Simulation summary

Ca₃PdIn₃Ge₂ (space group P6̄2m, no. 189), (101̄0)-oriented surface, 6.3 Å slab by GAM -> electronic density of states near the Fermi level (within about 0.2 eV) 0.918 states/eV per atom
In2S2Se (space group R-3m), sheet, 2 layers by HSEsol (remark: doubtful: the cells may differ in a second way, such as a distortion that only some of them made, so their differences needn't come from the stated change) -> effective mass of electrons 0.29 m_0
K2CaSn2S4 (space group C2/m) by r2SCAN+D3(BJ) -> cell volume per atom 29.6 Å³ per atom
IrPtGe (space group F4̄3m, no. 216), Cu_Pt center, 1-in-8 replacement by r2SCAN+SOC -> electronic density of states near the Fermi level (within about 0.4 eV) 0.336 states/eV per atom
A15 Mo₃Al by MS2 -> electronic density of states near the Fermi level (within about 0.4 eV) 0.452 states/eV per atom
cubic rubidium lead bromide by r2SCAN meta-GGA -> cell volume per atom 41.5 Å³ per atom
Fr₂NiH₄ (space group I4/mmm, no. 139) by r2SCAN meta-GGA (remark: doubtful) -> mh* (harmonic average over directions) 7.236 m_0
Ba2H3I (space group P-3m1), (11-20) surface, 11.1 Å film by r2SCAN meta-GGA -> electron affinity (EA) 0.93 eV
As₂SSe₂ (space group P1̄, no. 2), Si_As center (next to 3 Se), 1-in-12 replacement by rVV10 -> lattice parameter along the a axis 3.487 Å, b-axis length 8.721 Å, length of lattice vector c 9.480 Å, average bond length at the dopant site (3 nearest neighbors) 2.423 Å, volumetric strain based on volume per atom -2.458 %
Sr3Ti2O6 (space group I4/mmm) by DFT-LDA -> electronic density of states near the Fermi level (within about 0.4 eV) 0.384 states/eV per atom
Pd6CuGa (space group P4/mmm), neutral Pd vacancy (site 1 of 2), 32-atom cell by r2SCAN meta-GGA -> electronic density of states near the Fermi level (within about 0.4 eV) 0.822 states/eV per atom
copper(I) oxide (space group Cmcm, no. 63), (110)-oriented surface, 13.1 Å slab by DFT-LDA -> electron affinity (EA) 5.27 eV [experiment: Cu2O (Pn-3m): electron affinity 3.1 eV (approximate value)]
Y2Rh3Ge (space group R-3m), Ga substituting for Ge, 1 in 4 by MACE-MPA-0 (machine-learned potential) -> energy of substitution 0.19 eV
AgTlI₂ (space group I4/mcm, no. 140), (101)-oriented surface, 11.1 Å slab by PET-MAD-S 1.6 (machine-learned potential) -> γ_surf 0.14 J/m^2
Mo₃Re₂S₇Te₃ (space group Cm, no. 8) by HSE06+D3(BJ) -> calculated Eg 0.55 eV
Ta (space group Im-3m) by SCAN+rVV10 -> electronic density of states near the Fermi level (within about 0.2 eV) 1.350 states/eV per atom, Fermi velocity averaged over the Fermi surface 6.046 10⁵ m/s
Co₃PtNi₂, thin film exposing the (001) face, around 10 angstroms thick, outermost cobalt swapped out for copper by DFT (PBEsol) -> total magnetic moment per atom 0.87 μB/atom
BaSi2-type barium digermanide, Bi_Ge center (site 1 of 3), 1-in-32 replacement by DFT (PBEsol) -> energy of substitution 0.39 eV
HfTi₂Te₆ (space group P3̄1m, no. 162), nanosheet, N = 4 layers by rVV10 -> electronic density of states near the Fermi level (within about 0.2 eV) 0.489 states/eV per atom
Tl2ReCl6 (space group Fm-3m), Pb substituting for Tl, 1 in 8 by HSE06 hybrid DFT (remark: not the ground state) -> M_tot per cell 11 μ_B, maximum site-projected spin moment 2.395 μ_B
HfUN₂ (space group P4/mmm, no. 123) by MS-B86bl -> cell volume per atom 12.7 Å³ per atom
CdAlAsSe (space group R3m), (11-20) surface, 8.2 Å film by PBEsol+D3(BJ) -> E_vac − E_VBM 5.62 eV
VNi₅ (space group C2/m, no. 12), (110)-oriented surface, 9.4 Å slab by HISS -> work function 4.71 eV
A15 Nb3Ge (space group Pm-3n) by SCAN+rVV10 -> electronic density of states near the Fermi level (within about 0.4 eV) 1.041 states/eV per atom
TiCu4 (space group Pnma), (001) surface, 6.4 Å film by BEEF-vdW (remark: doubtful: it includes the strain energy of another functional's geometry) -> γ_surf 1.65 J/m^2
GaAl3PSb3 (space group R3m), neutral Ga vacancy, 32-atom cell by DFT (PBEsol) -> electronic density of states near the Fermi level (within about 0.4 eV) 0.291 states/eV per atom
NaH₃O₂ (space group Pbca, no. 61), nanosheet, number of layers: 1 by rVV10 -> effective mass of electrons 0.64 m_0
Ti₂Ta (space group P6/mmm, no. 191), (101̄1)-oriented surface, 4.5 Å slab by DFT (PBEsol) (remark: doubtful: the cells may differ in a second way, such as a distortion that only some of them made, so their differences needn't come from the stated change) -> γ_surf 2.11 J/m^2
Rb2NiCl5 (space group I4mm), (100) surface, 14.1 Å film by HSE06 hybrid DFT -> E_vac − E_VBM 7.56 eV
Cd₂ZnSeTe₂ (space group I4̄m2, no. 119), (100)-oriented surface, 4.4 Å slab by rVV10 -> E_vac − E_VBM 5.40 eV
CoMoAs₂ (space group P6₃/mmc, no. 194), (101̄0)-oriented surface, 11.8 Å slab by MACE-MPA-0 (machine-learned potential) -> γ_surf 1.33 J/m^2
Sc₂AuAg₃ (space group P4mm, no. 99) by r2SCAN+SOC -> electronic density of states near the Fermi level (within about 0.4 eV) 0.350 states/eV per atom